Calculated properties

formula & space group & theory & result \\
\hline
BaMg$_4$Ag$_2$Au & R$\bar{3}$m, No. 166 & DFT-r2SCAN & absorption of a small sphere in water (400 to 700 nm) 20 μm²/μm³; absorption of a small sphere in water (700 to 1350 nm) 4.0 μm²/μm³ \\
WTe3O12 & P-1 & r²SCAN shifted to the HSE06 gap & refractive index at long wavelengths 2.16; electronic permittivity 4.65; refractive index at 589 nm 2.24; birefringence at long wavelengths 0.035; birefringence at 589 nm 0.049; Abbe number 19 \\
MnCo$_2$ZnN & P4/mmm, No. 123 & DFT-r2SCAN & mean interband ε2 from 800 to 2500 nm 23 \\
NiAuGa & Cmcm, No. 63 & DFT-r2SCAN & field gradient Vzz (Ni) -1.90 ×10²¹ V/m²; field gradient's asymmetry (Ni) 0.80; quadrupole coupling size (Ni) 7.46 MHz; highest NQR line (Ni) 4.11 MHz; field gradient Vzz (Ga) -6.37 ×10²¹ V/m²; field gradient's asymmetry (Ga) 1 \\